Calculated properties

formula	symmetry	system	method	remark	result
Fe₅Pt₆Ni	Cmmm	neutral Fe-on-Pt antisite defect (next to 6 Fe, 2 Ni and 4 Pt), 36-atom cell	r²SCAN+rVV10	-	near-Fermi-level density of states (DOS, window half-width ≈ 0.4 eV) 0.604 states/eV per atom; DOS spin polarization near EF -55.93 %; total magnetic moment per cell 60.88 μ_B; largest single-site spin moment (m_max) 3.430 μ_B
U₂Ir₂Sn	P4/mbm	-	r2SCAN	-	near-Fermi-level density of states (DOS, window half-width ≈ 0.4 eV) 1.262 states/eV per atom; DOS spin polarization near EF 50.52 %; largest single-site spin moment (m_max) 1.791 μ_B
Nb3N	Pnma	(100) surface, 8.2 Å film	HISS+SOC	-	computed bandgap 0.00 eV
potassium nitrite(010) surface	P2₁/c	14.3 Å film	PBEsol	-	ionization potential 5.13 eV
LaAl₃O₆(001) surface	C2/c	10.9 Å film	PBEsol	-	computed minimum direct energy gap 3.597 eV
Zr6AlAs2	P-62m	-	r2SCAN	-	near-Fermi-level density of states (DOS, window half-width ≈ 0.2 eV) 0.288 states/eV per atom
ramsdellite titanium(IV) oxide	-	Lu replacing Ti, 1 in 8	LDA	doubtful: it includes the strain energy of another functional's geometry	energy of substitution 2.09 eV
Hf2Mn3Ge	P63/mmc	-	r2SCAN	-	near-Fermi-level density of states (DOS, window half-width ≈ 0.4 eV) 0.759 states/eV per atom; DOS spin polarization near EF -37.15 %; largest single-site spin moment (m_max) 3.150 μ_B